DFT-HSE06 gives F-43m AlAs(110) on F-43m SiGe(110), fit 2 (remark: this method missed its lab check) a valence band discontinuity ΔE_v (positive if higher in the film) of -0.84 eV and a conduction band discontinuity ΔE_c (positive if higher in the film) of 0.11 eV.
dielectric-dependent PBE0 gives amorphous Ti0.7Al0.3O1.85 on GaN (remark: a learned potential made the glass) a calculated band-gap energy of the gate insulator of 5.290 eV.
r²SCAN+rVV10 predicts that the hexagonal Ti2AlC(0001)/hexagonal WN(0001) interface has a work of separation (WoS) of 6.17 J m-2, a smallest cross-interface atomic separation of 1.97 Å and a work function of the film minus that of the substrate of -2.38 eV.
r²SCAN+rVV10 gives cubic GaAs(110) on top of cubic Ge(110) a valence band discontinuity ΔE_v (positive if higher in the film) of -0.56 eV. As measured, the interface of Ge with GaAs has a valence band offset of 0.56 eV (in size, film, (110) face, (1x1) GaAs substrate, 17 A epitaxial Ge, XPS).
r²SCAN+rVV10 with HSE06 band edges predicts that cubic In2O3(110) with a C15 ScNi2(110) overlayer (remark: this method failed a lab check: a barrier's change between two metals on one substrate) has an electron injection barrier of -0.36 eV and a hole injection barrier of 2.96 eV.
r²SCAN+rVV10 gives the α-V2C(010)/hexagonal ZnO(10-10) interface a smallest cross-interface atomic separation of 1.88 Å and a potential step due to the interface dipole of -0.77 eV.
r²SCAN+rVV10 gives Cd(0001) on La2SiO5(−101) an equilibrium interface separation d_eq of 2.51 Å.
r²SCAN+rVV10 gives P42/mnm MoO2(100) on Fm-3m ZrC(100) a work of separation (WoS) of 1.06 J m-2, a smallest cross-interface atomic separation of 2.00 Å and a work function of the film minus that of the substrate of 1.58 eV.
DFT-r2SCAN gives Sb substituting for Ge or Si at the PtSi(110)/Si0.5Ge0.5(111) interface (0.63×10¹⁴ cm⁻²) (remark: the Fermi level reaches a band edge; an idealized interface; this method failed its lab check) a ΔSBH for electrons (doped − undoped) of -0.01 eV.
r²SCAN with hybrid band edges predicts that amorphous Si0.7Hf0.3O1.71N0.19 on AlGaAs2 (remark: a learned potential made the glass; this method failed its lab check) has a ΔE_c (insulator relative to the semiconductor) of 2.108 eV and a ΔE_v (barrier for holes) of 3.747 eV.
r²SCAN+rVV10 with HSE06 band edges predicts that orthorhombic Si2N2O(110) on top of cubic BeS(110) has a valence band discontinuity ΔE_v (positive if higher in the film) of -0.28 eV and a conduction band discontinuity ΔE_c (positive if higher in the film) of 2.29 eV.
r²SCAN+rVV10 gives the tetragonal SrMoO4(101)/hexagonal BeO(10-10) interface a work of separation (WoS) of 0.68 J m-2, a smallest cross-interface atomic separation of 1.66 Å and a potential step due to the interface dipole of -1.42 eV.
DFT-r2SCAN predicts that Hf2Ni on SiGe(001) has an interfacial energy of -0.65 J m-2.
r²SCAN+rVV10 gives Fm-3m LaSe(100) on F-43m YPtSb(100) a smallest cross-interface atomic separation of 2.63 Å and a potential step due to the interface dipole of -1.20 eV.
r²SCAN+rVV10 with HSE06 band edges predicts that R-3m LiPb(10-11) on P63cm YInO3(10-10) (remark: this method failed a lab check: a barrier's change between two metals on one substrate) has an electron injection barrier of 0.16 eV and a hole injection barrier of 3.41 eV.
HSE06 with spin–orbit coupling gives the Al0.875Ga0.125N–Al0.625Ga0.375N heterointerface, strained to AlN (0001) (remark: this method failed a lab check: barrier for holes) a valence band discontinuity ΔE_v (positive if higher in the first layer) of -0.248 eV.
r²SCAN+rVV10 predicts that the cubic MgPd(100)/β-Mn-type Mo3Al2C(100) interface has a work of separation (WoS) of 4.15 J m-2, a smallest cross-interface atomic separation of 2.04 Å and a work function of the film minus that of the substrate of 0.21 eV.
r²SCAN+rVV10 gives the tetragonal MgF2(110)/fcc Al(100) interface (remark: this method missed its lab check) a bulk static dielectric constant of the film material along the film normal of 5.29 and a bulk electronic dielectric constant of the film material normal to the interface of 1.96.
r²SCAN+rVV10 gives P4/mmm CoPt(100) on Pn-3m Ag2O(110) (remark: this method failed a lab check: work of separation) a work of separation (WoS) of 2.87 J m-2.
r²SCAN+rVV10 predicts that Ni(001) on graphite-type C(0001) (remark: this method failed its lab check) has an interfacial cleavage energy of 0.65 J m-2, a work of adhesion W_ad (at most 2γ_metal) of 0.65 J m-2 and an angle of contact of 141 deg. In experiments on Ni on C (graphite), the work of adhesion is 2.63 J/m² (1823 K, liquid metal, contact angle).
r²SCAN with hybrid band edges gives the a-Ge0.9Al0.1O1.95–GaN interface (remark: a learned potential made the glass; this method failed a lab check: barrier for electrons) a ΔE_c (insulator relative to the semiconductor) of 1.208 eV.
DFT-r2SCAN gives Al in place of Ge or Si at the interface of NiSi0.5Ge0.5(10-1) on Si0.5Ge0.5(111) (0.94×10¹⁴ per cm²) (remark: a nearly equal site gives another shift; an idealized interface; this method failed its lab check) an E_seg (relative to bulk Si0.5Ge0.5) of -1.18 eV, an E_seg (relative to bulk NiSi0.5Ge0.5) of -0.10 eV and a ΔSBH for electrons (doped − undoped) of 0.01 eV.
r²SCAN+rVV10 predicts that the cubic Lu2O3(110)/cubic Li2Se(110) interface has a work of separation (WoS) of 1.03 J m-2, a smallest cross-interface atomic separation of 1.85 Å and a potential step due to the interface dipole of -1.52 eV.
r²SCAN+rVV10 gives Ru(0001) on 4H-type SiC(10−10) an equilibrium interface separation d_eq of 1.72 Å.
DFT-r2SCAN gives VAu2 on GaP(001) an interfacial energy of 0.80 J m-2.
r²SCAN+rVV10 gives the orthorhombic Ir2Si(010)/cubic HfB12(110) interface a work of separation (WoS) of 4.68 J m-2, a smallest cross-interface atomic separation of 2.05 Å and a work function of the film minus that of the substrate of 0.29 eV.
r²SCAN with hybrid band edges predicts that amorphous Si0.7Ta0.3O1.84N0.2 on 4H-SiC (remark: a learned potential made the glass) has a ΔE_v (barrier for holes) of 1.717 eV.
r²SCAN+rVV10 predicts that WSeS on PtS2 has an areal binding energy of 16.18 meV/Å², an interface spacing of 3.374 Å and an interface dipole barrier of -0.037 eV.
r²SCAN+rVV10 with HSE06 band edges predicts that trigonal BeF2(10-10) on top of orthorhombic Ca2SiO4(100) has a valence band discontinuity ΔE_v (positive if higher in the film) of -4.65 eV and a conduction band discontinuity ΔE_c (positive if higher in the film) of 0.49 eV.
r²SCAN with HSE06 band edges gives W5Si3 on AlSb(110) (remark: this method failed its lab check) an electron injection barrier of 0.78 eV and a hole injection barrier of 0.80 eV.
r²SCAN+rVV10 with HSE06 band edges predicts that cubic ZnSe(110) on top of tetragonal InGaP2(100) [zincblende (110)] (remark: not checked against measurements) has a valence band discontinuity ΔE_v (positive if higher in the film) of -0.56 eV and a conduction band discontinuity ΔE_c (positive if higher in the film) of 0.00 eV.
a dielectric-dependent hybrid with spin–orbit coupling predicts that the SrZrO3–Ba0.5Pb0.5HfO3 heterointerface, strained to Ba0.5Pb0.5HfO3 (001) has a valence band discontinuity ΔE_v (positive if higher in the first layer) of -0.760 eV, a calculated band gap of the first layer of 5.905 eV and a calculated band gap of the second layer of 4.485 eV.